PBEsol+D3(BJ) gives SnClF3 (No. 63) (at a pressure of 4 GPa) an average volume per atom of 15.6 Å³ per atom. PET-MAD-S 1.6 (machine-learned potential) gives Lu3Sc3Al2N (Fmm2) an average volume per atom of 20.7 Å³ per atom. mBEEF predicts that LiIr2AgO6 (R3) has an average volume per atom of 10.6 Å³ per atom. MACE-MPA-0 (machine-learned potential) gives NaLaTa2O6 (Fm-3m) an average volume per atom of 13.0 Å³ per atom.